DFT results

GGA-PBEsol run on BN (F-43m), Ge_i migration, path: the lowest for long-range travel, charge +2 (remark: a rival form or path lies close; not checked against measurements) finished: lowest eigenvalue of the saddle-point elastic dipole tensor relative to the orientation-averaged ground state (positive for lattice expansion) = -28.4 eV, middle principal value of the elastic dipole difference between the transition state and the orientational average of the ground state, positive for expansion = -3.9 eV, largest principal value of the saddle-point elastic dipole tensor relative to the orientationally averaged ground-state dipole tensor (positive for lattice expansion) = 34.0 eV